Au₂SnSb (R3̄m, #166), +0.75% biaxial strain in the (11-20) plane
functional: PET-OMat-S (machine-learned potential)
remark: without LO-TO splitting
highest optical phonon frequency at Γ: 117 cm⁻¹

rock-salt InP (Fm-3m), -1% biaxial strain in the (110) plane
functional: DFT (PBEsol)
electronic density of states near the Fermi level (within about 0.2 eV): 0.521 states/eV per atom
mean carrier speed at the Fermi energy: 7.500 10⁵ m/s
strain-induced change in total energy: 2.105 meV per atom
⟨σ_∥⟩ (tension positive): -1.642 GPa

MgYPt4 (F-43m)
functional: PET-OMat-S (machine-learned potential)
bulk modulus B_0: 159 GPa

Ti₃C₂N (P3̄m1, #164), on the lattice of Zr3C2N
functional: hybrid DFT (HSE06)
electronic density of states near the Fermi level (within about 0.2 eV): 0.219 states/eV per atom

Cu₂SnGeP₄ (I4̄, #82)
functional: DFT (r2SCAN)
D_calc: 4.646 g/cm³
mean nearest-neighbour distance: 2.300 Å
lattice parameter along the a axis: 5.413 Å
unit cell dimension c: 10.79 Å
⟨d⟩ from the Cu site to its 4 NNs: 2.260 Å

ordered Ga₀.₅Al₀.₅P (Pmc2₁, #26), on the lattice of GaAlAs2
functional: DFT (r2SCAN)
mean nearest-neighbour distance: 2.451 Å
⟨d⟩ from the P site to its 4 NNs: 2.457 Å

ordered Cs₀.₇₅Rb₀.₂₅Br (Cmmm, #65)
functional: DFT (r2SCAN)
mean atomic volume: 47.1 Å³ per atom

Ga₄BAs₅ (R3m, #160), -0.5% uniaxial strain along [11-20]
functional: hybrid DFT (HSE06)
theoretical minimum direct band gap: 0.625 eV
strain-induced change in total energy: 0.219 meV per atom
uniaxial normal stress (compression negative): -0.666 GPa